First-principles data

SiO2 (silica) [No. 180], temperature: 300
functional: PET-OMAD, anharmonic (SCPH), on a structure that the potential relaxed and DFT didn't
lowest static frequency in the superlattice at 300 K by SCPH in a learned potential: -47 cm⁻¹
static frequency of the softest mode that doubles the cell at 300 K by SCPH in a learned potential: -25 cm⁻¹
anharmonicity σ, with zero-point motion, at 300 K by SCPH in a learned potential: 0.23
temperature from which it is stable by SCPH in a learned potential: 1140 K
anharmonicity σ, without zero-point motion, at 300 K by SCPH in a learned potential: 0.25